Simulation summary

When HfCuSiAs (P4/nmm) is calculated with DFT (r2SCAN), the E$_{form}$ is -0.59 eV atom⁻¹.

We ran HSE06 fit to orders, Monte Carlo on Mg$_{2}$AlCr$_{3}$S$_{8}$ (R-3m) (transition: Néel) and found that its T_N from exchange constants fitted to HSE06 energies of spin configurations is 93 K.

We ran DFT-PBEsol on the (112) surface of Li4RuH5 (I4/m) and found that its vacuum work function is 2.72 eV.

We ran DFT (r2SCAN) on Cd2ZnSe3 (Imm2) and found that its bulk modulus K is 55 GPa.

We ran DFT (r2SCAN) on A15 V$_{3}$Ir (221) and found that its E$_{surf}$ is 3.48 J m⁻².

We ran QSGW with the vertex on Zn$_{4}$BeS$_{5}$ (I-4m2) and found that its E$_{g}$ (QSGW with vertex corrections) is 4.36 eV and its E$_{g}$^dir (QSGW + vertex) is 4.36 eV.

We ran DFT (r2SCAN) on Ag$_{2}$GaBO$_{4}$ (I-4) and found that its bulk modulus K is 153 GPa.

When Bi$_{3}$ScO$_{6}$ (R-3) is calculated with derived from DFT (r²SCAN), the r²SCAN bandgap before the G₀W₀ correction is 2.80 eV.

We ran diffusion Monte Carlo on cohesion (with LDA's fixed nodes) on Sr$_{4}$OCl$_{6}$ (P6$_{3}$mc) and found that its E$_{coh}$ (DMC) is 4.54 eV atom⁻¹.

When La$_{4}$Pd$_{3}$Sn$_{4}$ (R3) is calculated with DFT (r2SCAN), the E$_{form}$ is -0.78 eV atom⁻¹.

When ordered TiIn$_{0.8}$Al$_{0.2}$ (105) (P4/mmm) is calculated with DFT-PBEsol, the vacuum work function is 4.35 eV.

When Sr$_{3}$ZnSb$_{2}$O$_{9}$ (P-3m1) is calculated with DFT (r2SCAN), the net magnetization is 0.00 Bohr magnetons per atom.

We ran r²SCAN+U+rVV10 on Mg$_{2}$VCl$_{6}$ (C2/m) and found that its net magnetization is 0.00 Bohr magnetons per atom.

When Zr$_{2}$Mn$_{3}$Ni (P6$_{3}$/mmc) is calculated with DFT (r2SCAN), the largest atomic magnetic moment is 3.29 Bohr magnetons, the magnetic polarization J is 0.94 T, the unsigned degree of spin polarisation at E$_{F}$ is 51 % and the min(E$_{non}$-FM) − E$_{FM}$ is 22 meV per magnetic atom.

When orthorhombic Cu$_{2}$GeSe$_{3}$ is calculated with DFT (r2SCAN), the net magnetization is 0.00 Bohr magnetons per atom.

When GeSb4Se4 (P-3m1) is calculated with optB86b-vdW, the net magnetization is 0.00 Bohr magnetons per atom.